{"formula": "Ga2ScAlO6", "sg": "P1", "xc": "DFT-PBEsol", "mean bond length at the Sc site for 4-fold coordination [Å]": 2.004}
{"formula": "Ga2Sc5InN8", "sg": "P1", "xc": "DFT-PBE", "mean bond length at the Sc site for 4-fold coordination [Å]": 2.138}